| crystal | functional | remark | activation barrier from the adsorbed reactant [eV] |
|---|---|---|---|
| CH2CCC(ads) → CH2C(ads) + C2(ads) on Ru(10-15) | optB88-vdW//rev-vdW-DF2 | the same calculation in rev-vdW-DF2 missed its lab check | 1.05 |
| reaction MoH2(cyclo[C(CH2CH2)CHCHCHCH])(EtCp)* → MoH2(EtCp)* + cyclo[C(CH2CH2)CHCHCHCH]* on Mo(110) | optB88-vdW//rev-vdW-DF2 | the same calculation in rev-vdW-DF2 missed its lab check | 0.31 |